| compound | space group | system | theory | remark | result | expt. |
|---|---|---|---|---|---|---|
| YInSi2O7 | C2, #5 | - | DFT-PBE | doubtful: it includes the strain energy of another functional's geometry | energy of mixing from Y2Si2O7 and In2Si2O7 in the C2/m structure 5.639 meV/atom | - |
| ordered Zr0.25Ti0.75O2(010) surface | Cmmm, #65 | 10.0 Å film | r2SCAN+rVV10 | - | ionization energy 7.37 eV | - |
| t-HfO2(101) surface | - | 11.9 Å film | DFT-r2SCAN | - | ionization energy 7.09 eV | - |
| PdNi3Ge2Si2 | Pm | neutral Si vacancy (6-fold site), 32-atom cell | DFT-r2SCAN | - | density of states within about 0.4 eV of the Fermi level 0.293 states/eV per atom | - |
| t-Se | - | neutral H interstitial (H_i), 27-atom cell | DFT-PBEsol | - | largest shift of a host atom 0.320 Å | - |
| NbV2SnO8 | Immm | - | DFT-PBEsol | - | volume 10.9 Å³/atom | - |
| InScO3(11-20) surface | R3c, #161 | 8.1 Å film | DFT-PBEsol | - | surface energy 1.41 J/m2 | - |
| ZnIn6GeN8 | P3m1, #156 | neutral N-site vacancy (V_N) (site 2 of 4), 32-atom cell | DFT-PBE | - | theoretical gap between filled and empty levels 0.000 eV; theoretical widest gap near the Fermi level 0.220 eV | - |
| wurtzite HgS(10-10) surface | - | 14.4 Å film | r2SCAN+D4 | - | ionization energy 5.74 eV | HgS (phase not stated): ionisation energy = 5.9 eV (photoelectric threshold) |
| NbMoSe2Te2 | P-6m2, #187 | vanadium substituting for Nb, 25% V | vdW-DF | - | net spin moment of the cell 1.545 μB; largest spin moment on one atom 1.008 μB | - |
| Hg2As3I | C2/c | - | DFT-PBEsol | - | shear modulus (Hill average) 18.08 GPa; Young's modulus (Hill average) 47.53 GPa; Poisson's ratio (Hill average) 0.314; longitudinal speed of sound in a polycrystal 2.939 km/s; transverse speed of sound in a polycrystal 1.530 km/s | - |
| HfMoCN | P3m1 | (11-20) surface, 5.9 Å film | DFT-PBE | doubtful: it includes the strain energy of another functional's geometry | surface energy 2.66 J/m2 | - |